Task: estimate the rev-vdW-DF2 result for a 5-layer stack of WS2 in AbA BaB AcA CbC BcB stacking (sites lettered from the bottom, anions in capitals) (remark: not checked against measurements).
Answer: Δz between the facing atomic planes of layers 1 and 2 (bottom layer = 1) 3.056 angstrom, Δz between the facing atomic planes of layers 2 and 3 (bottom layer = 1) 3.050 angstrom, Δz between the facing atomic planes of layers 3 and 4 (bottom layer = 1) 3.050 angstrom and Δz between the facing atomic planes of layers 4 and 5 (bottom layer = 1) 3.056 angstrom

Task: estimate the rev-vdW-DF2 result for the AbA-CaC-AbA polytype of 3-layer WSe$_2$ (stacking notation starts at the bottom, capitals mark anions) (remark: not checked against measurements).
Answer: Δz between the facing atomic planes of layers 1 and 2 (bottom layer = 1) 3.185 angstrom and Δz between the facing atomic planes of layers 2 and 3 (bottom layer = 1) 3.185 angstrom